Simulation summary

Formula; Case; Theory; Remark; Result
clean Cu(111) surface; "reaction Ru(dmpd)2 → C14H21Ru* + H* (by C-H scission; Ru(dmpd)2 = bis(2,4-dimethylpentadienyl)ruthenium) at a full inhibitor layer of aniline (bound by aniline → C6H6N* + ½ H2; 5.4 per nm²), slab cell with a surface area of 1.48 nm²"; rev-vdW-DF2//r2SCAN+rVV10; "not checked against measurements; a surface atom is drawn up, over an unknown barrier; from a constrained structure, not a true saddle"; "transition-state energy (relative to the separated reactants) 3.10 eV; activation barrier (from the adsorbed state) 3.56 eV; shift of the transition-state energy by the inhibitor (inhibited less uninhibited surface, each at its best site) 2.68 eV"
clean Ru(0001) surface; "reaction [C4H9S]* + Al(iBu)3 → iBu* + [C4H9S]Al(iBu)2 (Al(iBu)3 = triisobutylaluminium) at a full inhibitor layer of butanethiol (bound by BuSH → C4H9S* + ½ H2; 5.7 per nm²), less one molecule per cell,, slab cell with a surface area of 1.57 nm²"; rev-vdW-DF2//r2SCAN+rVV10; "not checked against measurements; a higher saddle may lie on the way; an inhibitor lifts off the surface, over an unknown barrier; an unconfirmed saddle"; "transition-state energy (relative to the separated reactants) 1.60 eV; activation barrier (from the adsorbed state) 2.30 eV"
bare W(110); "reaction Hf(NEtMe)4 → Hf(NEtMe)3* + NEtMe* (Hf(NEtMe)4 = tetrakis(ethylmethylamido)hafnium) at a full inhibitor layer of butanethiol (bound by BuSH → C4H9S* + ½ H2; 6.1 per nm²), less one molecule per cell,, 1.48 nm² cell"; rev-vdW-DF2//r2SCAN+rVV10; "not checked against measurements; from a constrained structure, not a true saddle; the reference layer relaxed to a lower form"; "transition-state energy (relative to the separated reactants) 6.85 eV; activation barrier (from the adsorbed state) 7.47 eV; shift of the transition-state energy by the inhibitor (inhibited less uninhibited surface, each at its best site) 9.55 eV"
OH-terminated amorphous HfO₂ (6.7 OH nm⁻²); "reaction O-H* + Hf(NMe2)4 → O-Hf(NMe2)3* + HNMe2 (Hf(NMe2)4 = tetrakis(dimethylamido)hafnium) at a full inhibitor layer of 1-hexyne (bound by BuCCH + OH* → C6H9* + H2O; 5.0 per nm²), slab cell with a surface area of 1.19 nm²"; r2SCAN+rVV10; "not checked against measurements; from a constrained structure, not a true saddle; one patch of a glass that a learned potential made"; "transition-state energy (relative to the separated reactants) 4.61 eV; activation barrier (from the adsorbed state) 5.40 eV; shift of the transition-state energy by the inhibitor (inhibited less uninhibited surface, each at its best site) 6.67 eV"
clean TiN(100); "reaction [C5H7O2]* + RuCpEt(CO)2 → Et* + [C5H7O2]Ru(C5H5)(CO)2* (RuCpEt(CO)2 = dicarbonyl(cyclopentadienyl)(ethyl)ruthenium) at a full inhibitor layer of acetylacetone (enol) (bound by Hacac → C5H7O2* + ½ H2; 3.4 per nm²), slab cell with a surface area of 1.78 nm²"; rev-vdW-DF2//r2SCAN+rVV10; "not checked against measurements; from a constrained structure, not a true saddle"; transition-state energy (relative to the separated reactants) 4.54 eV
clean Mo(110) surface; "reaction [C4H9S]* + ZnEt2 → Et* + [C4H9S]ZnEt (ZnEt2 = diethylzinc) at a full inhibitor layer of butanethiol (bound by BuSH → C4H9S* + ½ H2; 5.9 per nm²), slab cell with a surface area of 1.54 nm²"; r2SCAN+rVV10; "not checked against measurements; from a constrained structure, not a true saddle; the products lie above the transition state; the top may be a constrained point on the way into the layer"; transition-state energy (relative to the separated reactants) 1.86 eV
model native oxide of Mo: a-MoO₃, 4.1 OH nm⁻²; "reaction O-H* + Ru(EtCp)2 → O-Ru(EtCp)* + EtCpH (Ru(EtCp)2 = bis(ethylcyclopentadienyl)ruthenium) at a full inhibitor layer of bis(dimethylamino)dimethylsilane (bound by SiMe2(NMe2)2 + H* → SiC4H12N* + C2H7N; 2.0 per nm²), less one molecule per cell,, slab cell with a surface area of 1.46 nm²"; r2SCAN+rVV10; "not checked against measurements; from a constrained structure, not a true saddle; one patch of a glass that a learned potential made"; "transition-state energy (relative to the separated reactants) 0.87 eV; shift of the transition-state energy by the inhibitor (inhibited less uninhibited surface, each at its best site) 1.00 eV"
amorphous Si₃N₄ surface with 4.3 NH₂ nm⁻² and 4.3 NH nm⁻²; "reaction N-H* + Hf(NMe2)4 → N-Hf(NMe2)3* + HNMe2 (Hf(NMe2)4 = tetrakis(dimethylamido)hafnium) at a full inhibitor layer of phenol (bound by phenol → C6H5O* + H*; 1.7 per nm²), slab cell with a surface area of 1.16 nm²"; rev-vdW-DF2//r2SCAN+rVV10; "not checked against measurements; its edge-sharing tetrahedra may be unusually reactive; one patch of a glass that a learned potential made; the slab has a lower form"; "transition-state energy (relative to the separated reactants) -0.04 eV; activation barrier (from the adsorbed state) 0.95 eV; shift of the transition-state energy by the inhibitor (inhibited less uninhibited surface, each at its best site) 0.59 eV; reaction energy (from the separated reactants to the adsorbed products) -0.55 eV; reaction energy (from the separated reactants to the separated products) -0.65 eV"
native oxide of Co metal (wurtzite CoO(0001) model, 5.7 bridging OH groups per nm²); "reaction C6H11* + H2O → C6H12O + H* at a full inhibitor layer of 3-hexyne (bound by hexyne + H* → C6H11*; 2.8 per nm²), slab cell with a surface area of 1.40 nm²"; optB88-vdW//r2SCAN+rVV10; "r2SCAN+rVV10 missed its lab check on layers' densities and losses; a higher saddle may lie on the way; a lower path may exist; this method nearly closes the oxide's gap"; transition-state energy (relative to the separated reactants) 1.25 eV
bare TaN(100) (cubic, distorted); "reaction MoO2Cl2 → MoO2Cl* + Cl* at a full inhibitor layer of aniline (bound by aniline → C6H6N* + ½ H2; 3.9 per nm²), less one molecule per cell,, slab cell with a surface area of 1.54 nm²"; r2SCAN+rVV10; "not checked against measurements; from a constrained structure, not a true saddle; its electronic state is in doubt; the ideal slab's distortion is peculiar to this cell"; "transition-state energy (relative to the separated reactants) -5.21 eV; activation barrier (from the adsorbed state) 0.84 eV; shift of the transition-state energy by the inhibitor (inhibited less uninhibited surface, each at its best site) 0.72 eV"
OH-terminated amorphous InGaZnO₄ (6.9 OH nm⁻²); reaction Ru(PhEt)(Et-chd) → Ru(PhEt)* + Et-chd (Ru(PhEt)(Et-chd) = (1-ethyl-1,4-cyclohexadiene)(ethylbenzene)ruthenium), slab cell with a surface area of 1.16 nm²; HSE06-D3(BJ)//r2SCAN+rVV10; "r2SCAN+rVV10 missed its lab check on barriers; a lower path may exist; one patch of a glass that a learned potential made; the saddle may be that of another motion; the slab has a lower form"; transition-state energy (relative to the separated reactants) 0.33 eV
OH-terminated amorphous SiO₂ (4.1 OH nm⁻²); "reaction [C4H12NSi]* + Mo(MeCp)(CO)2(NO) → [C4H12NSi]Mo(MeCp)(CO)(NO)* + CO (Mo(MeCp)(CO)2(NO) = dicarbonyl(methylcyclopentadienyl)(nitrosyl)molybdenum) at a full inhibitor layer of bis(dimethylamino)dimethylsilane (bound by SiMe2(NMe2)2 + H* → SiC4H12N* + C2H7N; 2.1 per nm²), slab cell with a surface area of 1.45 nm²"; HSE06-D3(BJ)//r2SCAN+rVV10; "not checked against measurements; an unconfirmed saddle; one patch of a glass that a learned potential made; the slab has a lower form"; "transition-state energy (relative to the separated reactants) 1.21 eV; activation barrier (from the adsorbed state) 2.03 eV"
amorphous Ta2O5 with 4.7 OH per nm²; "reaction O-H* + MoCl5 → O-MoCl4* + HCl at a full inhibitor layer of trimethoxy(propyl)silane (bound by Si(nPr)(OMe)3 + H* → SiC5H13O2* + CH4O; 1.6 per nm²), 1.27 nm² cell"; HSE06-D3(BJ)//r2SCAN+rVV10; "not checked against measurements; one patch of a glass that a learned potential made; the slab has a lower form"; "transition-state energy (relative to the separated reactants) 0.01 eV; activation barrier (from the adsorbed state) 1.31 eV; shift of the transition-state energy by the inhibitor (inhibited less uninhibited surface, each at its best site) 2.46 eV; reaction energy (from the separated reactants to the separated products) -0.51 eV"
disordered RuO2 layer on Ru(0001), with 3.8 OH per nm² (a model of ruthenium's native oxide); reaction O-H* + Ti(NMe2)4 → O-Ti(NMe2)3* + HNMe2 (Ti(NMe2)4 = tetrakis(dimethylamido)titanium), 1.57 nm² cell; RPBE//r2SCAN+rVV10; "r2SCAN+rVV10 missed its lab check on barriers; a structure isn't fully relaxed; its electronic state is in doubt; one patch of a glass that a learned potential made"; transition-state energy (relative to the separated reactants) 0.72 eV
clean Ta(110) surface; "reaction HfCl4 → HfCl3* + Cl* at a full inhibitor layer of aniline (bound by aniline → C6H6N* + ½ H2; 2.4 per nm²), slab cell with a surface area of 1.23 nm²"; r2SCAN+rVV10; "not checked against measurements; an unconfirmed saddle"; "transition-state energy (relative to the separated reactants) -0.38 eV; activation barrier (from the adsorbed state) 0.62 eV; shift of the transition-state energy by the inhibitor (inhibited less uninhibited surface, each at its best site) 3.05 eV"
Si(100)-(2×1), with one OH and one H on each dimer, and every OH on the same side of the row; "reaction O-[C3H9Si]* + HfCl4 → O-HfCl3* + [C3H9Si]Cl at a full inhibitor layer of (dimethylamino)trimethylsilane (bound by SiMe3(NMe2) + H* → SiC3H9* + C2H7N; 3.4 per nm²), less one molecule per cell,, 1.18 nm² cell"; optB88-vdW//r2SCAN+rVV10; not checked against measurements; "transition-state energy (relative to the separated reactants) 0.97 eV; activation barrier (from the adsorbed state) 2.05 eV; reaction energy (from the separated reactants to the adsorbed products) -1.05 eV; reaction energy (from the separated reactants to the separated products) -0.54 eV"
amorphous Al2O3 with 7.2 OH per nm²; "reaction O-H* + InCp → O-In* + CpH (InCp = (cyclopentadienyl)indium) at a full inhibitor layer of aniline (bound by aniline + OH* → C6H6N* + H2O; 4.5 per nm²), 1.11 nm² cell"; r2SCAN+rVV10; "not checked against measurements; one patch of a glass that a learned potential made; the slab has a lower form"; "transition-state energy (relative to the separated reactants) 1.65 eV; activation barrier (from the adsorbed state) 2.00 eV; shift of the transition-state energy by the inhibitor (inhibited less uninhibited surface, each at its best site) 1.79 eV; reaction energy (from the separated reactants to the adsorbed products) 0.16 eV; reaction energy (from the separated reactants to the separated products) 0.46 eV"
clean Co(0001) surface; "reaction RuCp2 → C10H9Ru* + H* (by C-H scission; RuCp2 = bis(cyclopentadienyl)ruthenium), slab cell with a surface area of 0.84 nm²"; rev-vdW-DF2//r2SCAN+rVV10; "r2SCAN+rVV10 missed its lab check on barriers; a higher saddle may lie on the way"; transition-state energy (relative to the separated reactants) -0.59 eV
clean Pt(111) surface; "reaction Ru(acac)3 → C15H20O6Ru* + H* (by C-H scission; Ru(acac)3 = tris(acetylacetonato)ruthenium), slab cell with a surface area of 1.67 nm²"; rev-vdW-DF2//r2SCAN+rVV10; "r2SCAN+rVV10 missed its lab check on barriers; its electronic state is in doubt"; transition-state energy (relative to the separated reactants) -1.00 eV
hydroxylated (0001) surface of hexagonal La₂O₃ with 10.0 OH groups per nm²; "reaction [C4H9S]* + HfCl4 → Cl* + [C4H9S]HfCl3 at a full inhibitor layer of butanethiol (bound by BuSH + OH* → C4H9S* + H2O; 5.8 per nm²), slab cell with a surface area of 1.20 nm²"; optB88-vdW//r2SCAN+rVV10; "not checked against measurements; a higher saddle may lie on the way; from a constrained structure, not a true saddle; other bonds change too; the slab has a lower form; the surface has many forms, and lower ones may exist"; "transition-state energy (relative to the separated reactants) 1.98 eV; activation barrier (from the adsorbed state) 2.46 eV"